First-principles data

Q: What does DFT-PBEsol give for rutile TiO2 with 1 Ta for Ti and 1 N for O in 8 formula units (lowest arrangement found, stress-free, space group Cm, the ideal rutile cell's axes a ≤ b) (remark: not checked against measurements)?
A: The a-axis length is 4.623 angstrom, the unit cell parameter b is 4.623 angstrom, the lattice parameter c is 2.967 angstrom, the volume per formula unit is 31.71 Å3 and the maximum deviation from 90° of the angles between lattice vectors is 0.3 degrees.

Task: estimate the DFT-PBEsol result for GaN with 16.7% cation-site Lu doping in the layered-hexagonal (h-BN-type) phase, layers held planar (epitaxial constraint: wurtzite-phase (0001), biaxial strain +2%, single quasirandom configuration, Ga$_{40}$Lu$_8$N$_{48}$) (remark: not checked against measurements).
Answer: cell length a 3.334 angstrom and lattice constant c 4.850 angstrom

Q: What does hybrid DFT (HSE06) give for polar orthorhombic (Pca21) HfO2 with La on 6.25% of the cation sites and compensating vacancies on 1.56% of the O sites (stress-free, one quasi-random Hf30La2O63 cell) (remark: not checked against measurements)?
A: The cell length a is 5.280 angstrom, the b-axis lattice parameter is 5.062 angstrom and the lattice constant c is 5.108 angstrom.

Q: What does RPBE give for AuCu3-type YPt$_3$?
A: The cell length a is 4.153 angstrom.
Experimentally, YPt3 (Pm-3m) has a = 4.075 Å (ordered Cu3Au type).